Calculated properties

[HSE06+D3] Ga₅Al₃TeSe₇ (P3m1), -0.75% biaxial strain parallel to (0001): lattice strain Δd/d0 of the (0001) planes = 0.330 %
[DFT (r2SCAN)] GaB2As3 (P63mc), -1% biaxial strain in the (0001) plane: lattice strain Δd/d0 of the (0001) planes = 0.228 %
[hybrid DFT (HSE06)] Mg3Cd3S4Se2 (P3m1), -1.5% biaxial strain in the (0001) plane: lattice strain Δd/d0 of the (0001) planes = 1.322 %
[r2SCAN+D3(BJ)] Pt₅SSe₄Te₅ (P3m1), +1% biaxial strain parallel to (0001): lattice strain Δd/d0 of the (0001) planes = -1.435 %
[r2SCAN+rVV10] NbSnPtTe₆ (R3), -2% biaxial strain parallel to (0001): lattice strain Δd/d0 of the (0001) planes = 2.814 %
[DFT (r2SCAN)] CaYSe₂ (R3̄m), +3% biaxial strain parallel to (0001): lattice strain Δd/d0 of the (0001) planes = -2.576 %
[DFT (r2SCAN)] InN, +1.5% biaxial strain parallel to (0001): lattice strain Δd/d0 of the (0001) planes = -1.204 %
[DFT (r2SCAN)] Ca3Au2Zn2Sb4 (P-3m1), -2.4% biaxial strain in the (0001) plane: lattice strain Δd/d0 of the (0001) planes = 1.968 %
[hybrid DFT (HSE06)] Cd5SSeTe3 (R3m), +3% biaxial strain in the (0001) plane: lattice strain Δd/d0 of the (0001) planes = -2.271 %
[r2SCAN+rVV10] ReCl6 (P-31m), +2% biaxial strain in the (0001) plane: lattice strain Δd/d0 of the (0001) planes = -0.441 %
[DFT (r2SCAN)] HfNi₆Ge₆ (P6/mmm), +0.75% biaxial strain parallel to (0001): lattice strain Δd/d0 of the (0001) planes = -0.392 %
[hybrid DFT (HSE06)] Ba₂BiBr (R3̄m), -1% biaxial strain parallel to (0001): lattice strain Δd/d0 of the (0001) planes = 1.124 %